Simulation summary

Task: estimate the DD-PBE0 on HSE06 geometries result for Sc on Hf's site next to Sc on Hf's site in monoclinic HfO2 in P21/c (charge -1, spin 1/2, about C1 symmetry, nucleus: Sc with 7 O at 2.06 to 2.33 Å, part of the defect, 2.17 Å from the atom with the most spin) (remark: not checked against measurements; this charge is never the stable one).
Answer: ⁴⁵Sc quadrupolar coupling constant CQ -11.2 MHz

Q: What does DD-PBE0 on HSE06 geometries give for the Sc–Zr complex (Sc_{Al}–Zr_{Al}) in wurtzite aluminum nitride in P6_3mc (charge 0, spin 1/2, about C1 symmetry, nucleus: Sc with 4 N at 2.05 to 2.10 Å, part of the defect, 3.02 Å from the atom with the most spin) (remark: not checked against measurements; the sign means little, as η is near 1)?
A: The ⁴⁵Sc quadrupolar coupling constant CQ is 15.4 MHz.

Q: What does DD-PBE0 on HSE06 geometries give for the Nb–Sc complex (Nb_{Zr}–Sc_{Zr}) in m-zirconium dioxide (charge -1, spin 1/2, about C1 symmetry, nucleus: Sc with 7 O at 2.07 to 2.32 Å, part of the defect, 3.87 Å from the atom with the most spin) (remark: not checked against measurements)?
A: The ⁴⁵Sc quadrupolar coupling constant CQ is -8.90 MHz.